## 4H-SiC (space group P6₃mc, no. 186), P_C-Oᵢ complex, 4H polytype, charge 0, spin 1/2, on the quasi-cubic site of C, about C1 symmetry, nucleus: Si with 1 O at 1.62 Å and 3 C at 1.85 to 1.89 Å, with the most spin
DD-PBE0 on HSE06 geometries results
remark: this charge is never the stable one; probably depends on the cell's size; sensitive to the k-mesh
∫(ρ↑ − ρ↓) dV over the atom's Voronoi cell: 0.143 electrons

## tetragonal rutile SnO₂, Hg_Sn, charge +1, spin 1/2, about C2h symmetry, nucleus: Sn with 6 O at 2.05 to 2.11 Å, 3.65 Å from the atom with the most spin, mean of 4 alike
DD-PBE0 on HSE06 geometries results
∫(ρ↑ − ρ↓) dV over the atom's Voronoi cell: 0.000 electrons

## ZrHfO₄ (space group Pc, no. 7), C_O-C_O complex, polar orthorhombic phase, Hf and Zr in alternate (001) planes, charge -1, spin 1/2, on the O site with 2 Hf and 2 Zr at a mean 2.19 Å and the O site with 2 Hf and 2 Zr at a mean 2.19 Å, about C1 symmetry, nucleus: Hf with 6 O at 2.04 to 2.28 Å and 1 C at 2.48 Å, 3.55 Å from the atom with the most spin, mean of 2 alike
PBEsol on HSE06 geometries results
remark: this charge is never the stable one
∫(ρ↑ − ρ↓) dV over the atom's Voronoi cell: 0.066 electrons

## MgO (space group Fm-3m, no. 225), Sc_Mg-Hᵢ complex, charge +1, spin 1/2, about C3v symmetry, nucleus: Sc with 1 H at 1.93 Å and 6 O at 2.11 to 2.13 Å, part of the defect, 1.93 Å from the atom with the most spin
DD-PBE0 on HSE06 geometries results
remark: this charge is never the stable one
∫(ρ↑ − ρ↓) dV over the atom's Voronoi cell: 0.039 electrons

## monoclinic HfO₂, Sn_Hf-Nᵢ complex, charge 0, spin 1/2, about C1 symmetry, nucleus: Hf with 7 O at 2.10 to 2.26 Å and 1 N at 2.25 Å, 2.25 Å from the atom with the most spin
DD-PBE0 on HSE06 geometries results
∫(ρ↑ − ρ↓) dV over the atom's Voronoi cell: 0.004 electrons

## diamond-cubic Ge (space group Fd-3m), Ru on Ge's site, at the measured lattice, charge -1, spin 1/2, about C3v symmetry, nucleus: Ge with 4 Ge at 2.44 to 2.45 Å, 6.1 Å from the atom with the most spin, mean of 3 alike
r2SCAN on HSE06 geometries results
remark: sensitive to the k-mesh
∫(ρ↑ − ρ↓) dV over the atom's Voronoi cell: 0.016 electrons

## zinc-blende GaP (space group F-43m), Te on P's site next to interstitial H, charge +1, spin 1/2, about Cs symmetry, nucleus: Te with 4 Ga at 2.62 to 2.66 Å and 1 H at 2.64 Å, part of the defect, 5.98 Å from the atom with the most spin
r2SCAN on HSE06 geometries results
remark: this charge is never the stable one
∫(ρ↑ − ρ↓) dV over the atom's Voronoi cell: 0.005 electrons

## monoclinic ZrO2 (space group P21/c), Mg on Zr's site next to Ta on Zr's site, charge 0, spin 1/2, about C1 symmetry, nucleus: Ta with 7 O at 1.87 to 2.29 Å, part of the defect, 4.26 Å from the atom with the most spin
HSE06 results
remark: this charge is never the stable one
∫(ρ↑ − ρ↓) dV over the atom's Voronoi cell: 0.000 electrons